Computed values

RPBE//r2SCAN+rVV10 predicts that the reaction Si4H10(g) → Si2H5* + Si2H5* (dissociative adsorption; the two halves go to the two atoms of one dimer) at whichever two nearby dimer atoms give the lowest path (bare Si and bare Si) on bare silicon (001) wafer surface, 2×1 reconstructed (2.36 nm² simulation cell) (remark: r2SCAN+rVV10 missed its lab check on barriers) has an activation energy from the adsorbed state of 0.46 eV, a transition-state energy relative to the separated reactants of 0.63 eV, an energy barrier of the reverse step of 2.12 eV and an overall barrier height, largest energy difference between any state and a later, higher one of 0.63 eV.

r2SCAN+rVV10 predicts that a shorted capacitor of polar (Pca21) Hf0.5Zr0.5O2 (111) between Ir(111) electrodes (6 cation planes thick, ordered alloy, fcc Ir strained to fit the film, abrupt single-domain model, polarization counted from cubic fluorite, polarized from bottom to top, with one O vacancy just under cation plane 6 from the bottom (by its place in the cubic fluorite), on a site that is fourfold in the bulk, one per 45 Å², neutral cell) (remark: not checked against measurements) has a distance from the vacancy to the nearest Zr atom after relaxation of 2.27 Å, a distance from the vacancy to the nearest O atom after relaxation of 1.84 Å and a distance from the vacancy to the nearest Hf atom after relaxation of 1.98 Å.

r2SCAN+rVV10 predicts that a shorted capacitor of polar (Pca21) Hf0.5Zr0.5O2 (001) between TaC(001) electrodes (8 cation planes thick, ordered alloy, rock-salt TaC strained to fit the film, abrupt single-domain model, polarization counted from cubic fluorite, at the interface that the polarization points toward) (remark: not checked against measurements; the electrode is strained by up to 5.3%) has an interlayer spacing between the last cation layer of the film and the first electrode layer of 2.53 Å, a buckling Δz of the first electrode plane of 0.23 Å, a σ_Bader (electrode half next to the interface) of -0.39 e/nm², a mean O Bader charge (outermost O sites of the film) of -1.34 e and a largest outward offset of the film's O from its terminal cation layer of 0.54 Å.

r2SCAN+rVV10//rev-vdW-DF2 predicts that the reaction Ru(CH2CHCH2)2(cod)* + O* → Ru(cyclo[CCH2CH2CHCHCH2CH2CH])(CH2CHCH2)2* + OH* on Ru(0001) precovered with 7.5 O per nm² (1.59 nm² cell, cod: 1,5-cyclooctadiene) (remark: the same calculation in rev-vdW-DF2 missed its lab check on clean surfaces' barriers; the barrier may be too high, as the path starts above the reactants' lowest state; the clean surface's cell may differ in width) has a change in apparent activation energy relative to the clean surface, both measured from the gas phase of 1.29 eV.